r²SCAN run on BaYO2Cl in P4mm finished: mean electron mass = 0.48 m_e
AM05 run on Ta4Mo3 in P6/mmm finished: density of states within about 0.2 eV of the Fermi level = 0.905 states/eV per atom